DFT results

Formula; Space group; Theory; Permittivity at 633 nm (ε1); Permittivity at 633 nm (ε2)
LaGaSi (lanthanum gallium silicide); No. 51; r2SCAN; -2.2; 19
intermetallic CaPd₉Bi₂; No. 123; r2SCAN; -3.0; 31
BaNiIn4; Pmma; r2SCAN; -6.3; 25
intermetallic Zr₂Ga₂Al; No. 43; r2SCAN; 3.3; 21
CuPd₅Te₈ (copper palladium telluride); No. 216; r2SCAN+rVV10; -3.2; 17
intermetallic BaPt₆Ga₄; No. 187; r2SCAN; -2.8; 20
intermetallic Ba₆Rh₂Au; No. 12; r2SCAN; 0.43; 9.4
intermetallic Ca₅Au₃; No. 193; r2SCAN; -14; 11
La₃PdAl₃Ge₂ (lanthanum palladium aluminum germanide); No. 189; r2SCAN; 5.4; 27
CuAu₄Si (copper gold silicide); No. 123; r2SCAN; -16; 8.5
Y₂Rh₄Cu₂B (yttrium rhodium copper boride); No. 139; r2SCAN; 3.7; 21
intermetallic LaYNi; No. 11; r2SCAN; -1.3; 18